Calculated properties

1. Ru2Al3(001) slab (space group #139), t_film = 14.3 Å: DFT (PBE) workfunction 3.30 eV